{"compound": "Mg2NiIrO6", "space_group": "No. 2", "method": "r2SCAN+U", "density [g/cm³]": 6.11, "energy above competing phases [meV/atom]": 64}
{"compound": "Gd4AuBi3", "space_group": "No. 221", "method": "r2SCAN meta-GGA", "largest atomic moment [μB]": 7.25, "magnetisation [T]": 1.40, "size of the spin polarisation at Fermi level [%]": 100, "lead of parallel spins over the best other order [meV per magnetic atom]": 1}
{"compound": "Rb2BaOsO6", "space_group": "No. 148", "method": "r2SCAN meta-GGA", "volume [Å³ per atom]": 17.6}
{"compound": "Li3Al2H8(BH4)", "space_group": "P1", "method": "r2SCAN meta-GGA", "density [g/cm³]": 0.74, "cohesive energy [eV/atom]": 2.80}
{"compound": "RbCoO2", "space_group": "Cmcm", "method": "r2SCAN+rVV10", "energy above competing phases [meV/atom]": 36}
{"compound": "Hf3O4NCl", "space_group": "No. 164", "method": "GGA-PBE", "volume [Å³ per atom]": 13.8}
{"compound": "Ca3Rh2Be2Si4", "space_group": "No. 71", "method": "r2SCAN meta-GGA", "magnetic moment [μB per atom]": 0.00}
{"compound": "Cs3ZnCl5", "space_group": "I4/mcm", "method": "r2SCAN meta-GGA", "formation energy [eV per atom]": -2.05}
{"compound": "NaGaBr2Cl2", "space_group": "Cmcm", "method": "r2SCAN+rVV10", "calculated band gap [eV]": 3.59}
{"compound": "Na3Mn2S4", "space_group": "No. 5", "method": "r2SCAN meta-GGA", "formation energy [eV per atom]": -1.11}
{"compound": "Ba3V4O12", "space_group": "No. 35", "method": "r2SCAN+U", "magnetic moment [μB per atom]": 0.00}
{"compound": "Li2In2SiTe6", "space_group": "No. 9", "method": "r2SCANh", "volume [Å³ per atom]": 32.9}
{"compound": "MgFe2O4", "space_group": "No. 160", "method": "r2SCAN+U", "calculated band gap [eV]": 1.66}
{"compound": "LuPaOs2", "space_group": "No. 225", "system": "spin polarisation off", "method": "r2SCAN meta-GGA", "volume [Å³ per atom]": 19.6}
{"compound": "K3ReO4", "space_group": "No. 121", "method": "r2SCAN+rVV10", "formation energy [eV per atom]": -1.86}
{"compound": "Hg3MnO2F6", "space_group": "R-3m", "method": "r2SCAN+U+rVV10", "largest atomic moment [μB]": 2.49, "magnetisation [T]": 0.00, "lead of parallel spins over the best other order [meV per magnetic atom]": -1}